formula, symmetry, case, functional, result, experiment
orthorhombic GaMnB, Cmcm, -, r2SCAN meta-GGA, density 6.86 g/cm^3; signed distance to the hull of all other phases (positive above) 157 meV atom⁻¹; E_coh per atom 4.24 eV atom⁻¹; D(EF) 0.27 per eV per atom, -
tetragonal ScLiF₄, I4₁/a, -, r2SCAN meta-GGA, density 3.42 g/cm^3; signed distance to the hull of all other phases (positive above) -9 meV atom⁻¹; E_coh per atom 5.42 eV atom⁻¹, -
tetragonal ordered CuGa₀.₅Al₀.₅S₂, I4̄, -, r2SCAN meta-GGA, density 3.96 g/cm^3; signed distance to the hull of all other phases (positive above) 1 meV atom⁻¹; E_coh per atom 4.09 eV atom⁻¹, -
triclinic Cr₄Li₂Si₄O₁₃, P1̄, -, r2SCAN+U, density 3.44 g/cm^3; signed distance to the hull of all other phases (positive above) 81 meV atom⁻¹, -
hexagonal Pt₃Mg₂O₈, P6₃mc, -, r2SCAN meta-GGA, density 8.57 g/cm^3; signed distance to the hull of all other phases (positive above) 25 meV atom⁻¹; E_coh per atom 4.67 eV atom⁻¹, -
orthorhombic Pd₂PrSi, Pnma, -, r2SCAN meta-GGA, density 8.44 g/cm^3; signed distance to the hull of all other phases (positive above) 3 meV atom⁻¹; D(EF) 0.41 per eV per atom, -
orthorhombic In₂PbO₅, Cmcm, -, r2SCAN+rVV10, density 7.22 g/cm^3; signed distance to the hull of all other phases (positive above) 59 meV atom⁻¹; E_coh per atom 4.32 eV atom⁻¹, -
orthorhombic W₃V₃Si₂, Pmm2, -, r2SCAN+rVV10, density 11.49 g/cm^3; signed distance to the hull of all other phases (positive above) 32 meV atom⁻¹; E_coh per atom 6.58 eV atom⁻¹; D(EF) 0.36 per eV per atom, -
In2Se2S, R3m, -, r2SCAN meta-GGA, density 5.11 g/cm^3; signed distance to the hull of all other phases (positive above) 4 meV atom⁻¹; E_coh per atom 3.27 eV atom⁻¹, -
rhombohedral Ga₃Ni₄Mn, R3̄m, -, r2SCAN meta-GGA, density 8.64 g/cm^3; signed distance to the hull of all other phases (positive above) 26 meV atom⁻¹; E_coh per atom 4.17 eV atom⁻¹; D(EF) 0.44 per eV per atom, -
trigonal La₄N₂Cl, P3̄m1, no spin, r2SCAN+rVV10, density 6.24 g/cm^3; E_coh per atom 5.50 eV atom⁻¹; D(EF) 0.624 per eV per atom, -
orthorhombic SnInCo, Pnma, -, r2SCAN meta-GGA, density 8.36 g/cm^3; signed distance to the hull of all other phases (positive above) 84 meV atom⁻¹; E_coh per atom 3.38 eV atom⁻¹; D(EF) 0.54 per eV per atom, -
trigonal VAl₂Te₄, P3̄m1, -, r2SCAN+rVV10, density 4.88 g/cm^3; signed distance to the hull of all other phases (positive above) 1 meV atom⁻¹; E_coh per atom 3.76 eV atom⁻¹, -
rhombohedral Pt₂CsS₃, R3̄m, -, r2SCAN meta-GGA, density 6.59 g/cm^3; signed distance to the hull of all other phases (positive above) -57 meV atom⁻¹; E_coh per atom 4.32 eV atom⁻¹, -
monoclinic MoCaB₃, P2₁/m, -, r2SCAN meta-GGA, density 4.86 g/cm^3; signed distance to the hull of all other phases (positive above) 4 meV atom⁻¹; E_coh per atom 5.70 eV atom⁻¹; D(EF) 0.24 per eV per atom, -
hexagonal Al₂BaO₄, P6₃22, -, r2SCAN+rVV10, density 4.11 g/cm^3; signed distance to the hull of all other phases (positive above) -13 meV atom⁻¹; E_coh per atom 6.38 eV atom⁻¹, Al2BaO4 (P63): density 3.99 g/cm³
rhombohedral TaScC₂, R3̄m, -, r2SCAN meta-GGA, density 8.87 g/cm^3; signed distance to the hull of all other phases (positive above) -38 meV atom⁻¹; E_coh per atom 7.63 eV atom⁻¹; D(EF) 0.12 per eV per atom, -
cubic Al₂Zr₃N, P4₁32, -, r2SCAN meta-GGA, density 5.64 g/cm^3; signed distance to the hull of all other phases (positive above) 55 meV atom⁻¹; E_coh per atom 5.81 eV atom⁻¹; D(EF) 0.45 per eV per atom, -
SrMnN2, P21/c, -, r2SCAN meta-GGA, density 4.91 g/cm^3; signed distance to the hull of all other phases (positive above) 31 meV atom⁻¹; E_coh per atom 4.46 eV atom⁻¹, -
Ca2NiAlO5, Ima2, -, r2SCAN meta-GGA, density 3.96 g/cm^3; signed distance to the hull of all other phases (positive above) 17 meV atom⁻¹; E_coh per atom 5.63 eV atom⁻¹; D(EF) 0.08 per eV per atom, -
trigonal U₂AsN₂, P3̄m1, -, r2SCAN meta-GGA, density 11.07 g/cm^3; signed distance to the hull of all other phases (positive above) -70 meV atom⁻¹; E_coh per atom 6.25 eV atom⁻¹; D(EF) 0.42 per eV per atom, -
triclinic WZrO₄, P1̄, -, r2SCAN meta-GGA, density 8.06 g/cm^3; signed distance to the hull of all other phases (positive above) 109 meV atom⁻¹; E_coh per atom 6.97 eV atom⁻¹, -
tetragonal InCsH₄, I4₁/amd, -, r2SCAN meta-GGA, density 3.34 g/cm^3; signed distance to the hull of all other phases (positive above) 24 meV atom⁻¹; E_coh per atom 2.22 eV atom⁻¹, -
hexagonal RuMn₃Ta₂, P6₃/mmc, -, r2SCAN meta-GGA, density 12.15 g/cm^3; signed distance to the hull of all other phases (positive above) 21 meV atom⁻¹; E_coh per atom 5.50 eV atom⁻¹; D(EF) 0.74 per eV per atom, -